Computed values

SrHfV$_{2}$O$_{8}$ (C2/m), uniaxially strained by +1.5% along [001], zero transverse strain | r2SCAN meta-GGA | nearest-neighbor distance averaged over all atoms 1.802 angstrom | shortest O–neighbor distance in the first coordination shell 1.647 angstrom | longest O–neighbour distance in the first coordination sphere 1.753 angstrom